DFT (r2SCAN) run on intermetallic Mg8AuZn2 (space group C2/m, no. 12) finished: absorptive part of the interband relative permittivity at 3 eV = 5.8, absorptive part of the interband relative permittivity at 5 eV = 1.3
DFT (r2SCAN) run on Ni7InSb2 (space group I4/mmm) finished: absorptive part of the interband relative permittivity at 3 eV = 9.4, absorptive part of the interband relative permittivity at 5 eV = 7.0
DFT (r2SCAN) run on Zr2Ti (space group Pnma) finished: absorptive part of the interband relative permittivity at 0.5 eV = 71, absorptive part of the interband relative permittivity at 0.75 eV = 75, absorptive part of the interband relative permittivity at 1 eV = 64, absorptive part of the interband relative permittivity at 1.25 eV = 40, absorptive part of the interband relative permittivity at 1.5 eV = 34, absorptive part of the interband relative permittivity at 2 eV = 29
DFT (r2SCAN) run on HfZr3Zn2 (space group P4/mmm) finished: absorptive part of the interband relative permittivity at 0.5 eV = 56, absorptive part of the interband relative permittivity at 0.75 eV = 42, absorptive part of the interband relative permittivity at 1 eV = 39, absorptive part of the interband relative permittivity at 1.25 eV = 37, absorptive part of the interband relative permittivity at 1.5 eV = 30, absorptive part of the interband relative permittivity at 2 eV = 20
DFT (r2SCAN) run on intermetallic TiZnGa2 (space group P4/mmm, no. 123) finished: absorptive part of the interband relative permittivity at 0.5 eV = 11, absorptive part of the interband relative permittivity at 0.75 eV = 12, absorptive part of the interband relative permittivity at 1 eV = 13, absorptive part of the interband relative permittivity at 1.25 eV = 14, absorptive part of the interband relative permittivity at 1.5 eV = 16, absorptive part of the interband relative permittivity at 2 eV = 22
DFT (r2SCAN) run on intermetallic HfFe2Al5 (space group I4/mmm, no. 139) finished: absorptive part of the interband relative permittivity at 0.5 eV = 48, absorptive part of the interband relative permittivity at 0.75 eV = 43, absorptive part of the interband relative permittivity at 1 eV = 33, absorptive part of the interband relative permittivity at 1.25 eV = 33, absorptive part of the interband relative permittivity at 1.5 eV = 28, absorptive part of the interband relative permittivity at 2 eV = 24
DFT (r2SCAN) run on intermetallic La2Pd2Ag3 (space group C2/m, no. 12) finished: absorptive part of the interband relative permittivity at 3 eV = 11, absorptive part of the interband relative permittivity at 5 eV = 6.9
DFT (r2SCAN) run on niobium iron silicide Nb2FeSi3 (space group P63/mmc, no. 194) finished: absorptive part of the interband relative permittivity at 3 eV = 23, absorptive part of the interband relative permittivity at 5 eV = 12
DFT (r2SCAN) run on intermetallic CaNi4Ag (space group F-43m, no. 216) finished: absorptive part of the interband relative permittivity at 0.5 eV = 100, absorptive part of the interband relative permittivity at 0.75 eV = 60, absorptive part of the interband relative permittivity at 1 eV = 43, absorptive part of the interband relative permittivity at 1.25 eV = 28, absorptive part of the interband relative permittivity at 1.5 eV = 25, absorptive part of the interband relative permittivity at 2 eV = 20
DFT (r2SCAN) run on strontium palladium silicide Sr2Pd2Si (space group C2/c, no. 15) finished: absorptive part of the interband relative permittivity at 0.5 eV = 53, absorptive part of the interband relative permittivity at 0.75 eV = 25, absorptive part of the interband relative permittivity at 1 eV = 24, absorptive part of the interband relative permittivity at 1.25 eV = 21, absorptive part of the interband relative permittivity at 1.5 eV = 17, absorptive part of the interband relative permittivity at 2 eV = 14
r2SCAN+rVV10 run on vacancy-ordered double perovskite I6PdRb2 finished: absorptive part of the interband relative permittivity at 3 eV = 4.1, absorptive part of the interband relative permittivity at 5 eV = 0.02
DFT (r2SCAN) run on intermetallic Ta5Nb5Rh2 (space group C2/m, no. 12) finished: absorptive part of the interband relative permittivity at 3 eV = 16, absorptive part of the interband relative permittivity at 5 eV = 16
DFT (r2SCAN) run on intermetallic EuAg5 (space group P6/mmm, no. 191) finished: absorptive part of the interband relative permittivity at 0.5 eV = 65, absorptive part of the interband relative permittivity at 0.75 eV = 33, absorptive part of the interband relative permittivity at 1 eV = 23, absorptive part of the interband relative permittivity at 1.25 eV = 17, absorptive part of the interband relative permittivity at 1.5 eV = 15, absorptive part of the interband relative permittivity at 2 eV = 6.9
DFT (r2SCAN) run on nickel nitride Ni2N (space group P4/mmm, no. 123) finished: absorptive part of the interband relative permittivity at 0.5 eV = 29, absorptive part of the interband relative permittivity at 0.75 eV = 27, absorptive part of the interband relative permittivity at 1 eV = 18, absorptive part of the interband relative permittivity at 1.25 eV = 21, absorptive part of the interband relative permittivity at 1.5 eV = 19, absorptive part of the interband relative permittivity at 2 eV = 15
DFT (r2SCAN) run on spinel CuRh2S4 (space group Fd-3m) finished: absorptive part of the interband relative permittivity at 0.5 eV = 22, absorptive part of the interband relative permittivity at 0.75 eV = 12, absorptive part of the interband relative permittivity at 1 eV = 2.8, absorptive part of the interband relative permittivity at 1.25 eV = 3.0, absorptive part of the interband relative permittivity at 1.5 eV = 8.0, absorptive part of the interband relative permittivity at 2 eV = 12
DFT (r2SCAN) run on intermetallic YCuAu (space group P-6m2, no. 187) finished: absorptive part of the interband relative permittivity at 0.5 eV = 73, absorptive part of the interband relative permittivity at 0.75 eV = 59, absorptive part of the interband relative permittivity at 1 eV = 40, absorptive part of the interband relative permittivity at 1.25 eV = 25, absorptive part of the interband relative permittivity at 1.5 eV = 18, absorptive part of the interband relative permittivity at 2 eV = 8.2